Calculations on FeIrZn4 (space group C2/m) with PET-OMat-S (machine-learned potential) yield an elastic Debye temperature of 312.4 K.
With PET-OMAD-S (machine-learned potential), we obtain for V3PbC (space group Cmcm, No. 63) a volume of 14.0 Å³ per atom.
Calculations on Zr3Ti2Si3 (space group Cmcm, No. 63) with DFT (PBEsol) yield an energy of formation of -0.81 eV per atom.
Calculations on AgCu3Au3 (space group I4mm, No. 107) with MS1 yield a density of states within about 0.2 eV of the Fermi level of 0.288 states/eV per atom.